Calculated properties

Q: What does r2SCAN meta-GGA give for HfSc2Ba3O9 in #164?
A: The formation energy from the elements is -3.25 eV per atom.

Q: What does r2SCAN meta-GGA give for Ti4CuInN2 in P-6m2?
A: The reflectance (λ = 450 nm) is 50 %, the reflectance (λ = 550 nm) is 50 %, the reflectance (λ = 633 nm) is 50 % and the reflectance (λ = 650 nm) is 50 %.

Task: estimate the r2SCAN meta-GGA result for PtIrB in #11.
Answer: maximum ρλ over the transport axes 11.1 ×10⁻¹⁶ Ω m²

Q: What does r2SCAN+rVV10 give for RbTlSe2H2 in #87?
A: The CBM effective mass is 0.26 m₀.